Zr6FeZn5 (Immm) / r²SCAN / ρλ product along the least favorable axis: 27.7 ×10⁻¹⁶ Ω m² / current spin polarization: 37 %
CaAl3Ge (I4mm) / r²SCAN / ρλ product along the least favorable axis: 15.1 ×10⁻¹⁶ Ω m²
ordered RuBr0.5Cl2.5 (Pmmn) / r²SCAN+rVV10 / ρλ product along the least favorable axis: 121 ×10⁻¹⁶ Ω m² / current spin polarization: -13 %
Ba3Ag4Ga2 (C2/m) / r²SCAN / ρλ product along the least favorable axis: 33.7 ×10⁻¹⁶ Ω m² / current spin polarization: -23 %
Y3CSb (P4/mbm) / r²SCAN / ρλ product along the least favorable axis: 22.3 ×10⁻¹⁶ Ω m²
PrRh2B2C (I4/mmm) / r²SCAN / ρλ product along the least favorable axis: 16.2 ×10⁻¹⁶ Ω m²
La2Cu4AlSn3 (P-4m2) / r²SCAN / ρλ product along the least favorable axis: 25.9 ×10⁻¹⁶ Ω m²
MgPt4Zn8 (I4/mmm) / r²SCAN / ρλ product along the least favorable axis: 17.9 ×10⁻¹⁶ Ω m²
La5Pt2Al3 (Cmcm) / r²SCAN / ρλ product along the least favorable axis: 34.2 ×10⁻¹⁶ Ω m²
CaYRhGa (Amm2) / r²SCAN / ρλ product along the least favorable axis: 19.1 ×10⁻¹⁶ Ω m²
Tb3MnB7 (Cmcm) / r²SCAN / ρλ product along the least favorable axis: 96.2 ×10⁻¹⁶ Ω m²
TiTa2V2B6 (Cmmm) / r²SCAN / ρλ product along the least favorable axis: 18.8 ×10⁻¹⁶ Ω m²
Ta6Nb (R-3) / r²SCAN / ρλ product along the least favorable axis: 5.48 ×10⁻¹⁶ Ω m²
YbPd5Al2 (I4/mmm) / r²SCAN / ρλ product along the least favorable axis: 16.2 ×10⁻¹⁶ Ω m²
Ta4FeAl (P4/mcc) / r²SCAN / ρλ product along the least favorable axis: 32.6 ×10⁻¹⁶ Ω m²
BaPd4In2 (I4/mcm) / r²SCAN / ρλ product along the least favorable axis: 20.1 ×10⁻¹⁶ Ω m²
Yb3Os2O10 (C2/m) / r²SCAN / ρλ product along the least favorable axis: 162 ×10⁻¹⁶ Ω m²
LaPd10Pt2 (Fmmm) / r²SCAN / ρλ product along the least favorable axis: 17.3 ×10⁻¹⁶ Ω m²
Cu14AuSn (Amm2) / r²SCAN / ρλ product along the least favorable axis: 10.2 ×10⁻¹⁶ Ω m²
Sr6Ag5 (Immm) / r²SCAN / ρλ product along the least favorable axis: 24.0 ×10⁻¹⁶ Ω m²
Cr6MnFe (P4/mmm) / r²SCAN / ρλ product along the least favorable axis: 32.8 ×10⁻¹⁶ Ω m² / current spin polarization: -96 %
TlMn3S6 (P-3m1) / r²SCAN+rVV10 / ρλ product along the least favorable axis: 91.5 ×10⁻¹⁶ Ω m² / current spin polarization: 27 %
KV5Te8 (C2/m) / r²SCAN+rVV10 / ρλ product along the least favorable axis: 220 ×10⁻¹⁶ Ω m² / current spin polarization: 81 %
La2PdN (Cmcm) / r²SCAN / ρλ product along the least favorable axis: 60.3 ×10⁻¹⁶ Ω m²
Sc8CO3N4 (R-3m) / r²SCAN / ρλ product along the least favorable axis: 17.8 ×10⁻¹⁶ Ω m²
Y6C3S2 (C2/m) / r²SCAN / ρλ product along the least favorable axis: 47.2 ×10⁻¹⁶ Ω m² / current spin polarization: 11 %
Li2PtSi3 (P6_3/mmc) / r²SCAN / ρλ product along the least favorable axis: 217 ×10⁻¹⁶ Ω m²
SrNi5P3 (Cmcm) / r²SCAN / ρλ product along the least favorable axis: 29.9 ×10⁻¹⁶ Ω m²
SrNi2In5 (Immm) / r²SCAN / ρλ product along the least favorable axis: 25.1 ×10⁻¹⁶ Ω m²
Ba2AgIn4Ga3 (P-4m2) / r²SCAN / ρλ product along the least favorable axis: 45.8 ×10⁻¹⁶ Ω m²
Ni2IrZn (Pmm2) / r²SCAN / ρλ product along the least favorable axis: 10.4 ×10⁻¹⁶ Ω m² / current spin polarization: 0.0 %
CsPb2F7 (Cmmm) / r²SCAN / ρλ product along the least favorable axis: 72.6 ×10⁻¹⁶ Ω m²